Q: What does HSE06-D3(BJ)//r2SCAN+rVV10 with a ωB97M-V cluster correction give for the etch step (*Ge)SiH2F + HCl(g) → *GeH + SiH2ClF(g) (HCl breaking the last Si-Ge back bond) on H-Ge(111) surface with each top Ge atom singly terminated (simulation cell of 1.25 nm²) (remark: not checked against measurements)?
A: The adsorption energy of the pre-reaction complex (negative if exothermic) is -0.23 eV, the reaction energy from separated reactants to separated products is -0.65 eV, the energy of the adsorbed products relative to the separated reactants is -0.89 eV and the desorption energy of the gas-phase product is 0.24 eV.

Task: estimate the HSE06-D3(BJ)//r2SCAN+rVV10 with a CCSD(T) cluster correction result for the etch step (*CH2)(*O)2SiF + CH3F(g) → (*CH2)(*O)SiF2 + *OCH3 (CH3F breaking the Si-O back bond; CH2 in place of one of the site's O neighbours) on α-cristobalite SiO2(101) with 4.9 single silanols per nm² (1.63 nm² cell) (remark: not checked against measurements).
Answer: adsorption energy of the pre-reaction complex (negative if exothermic) -0.40 eV and reaction energy from separated reactants to product 0.89 eV